Computed values

Mn3SiO8 (Cmmm) was studied in HSE06, where its calculated least direct gap equals 2.16 eV.
Nd2CoMnO6 (P21/m) was studied in HSE06 (remark: 4f levels left out), where its band gap by HSE06 equals 0.00 eV.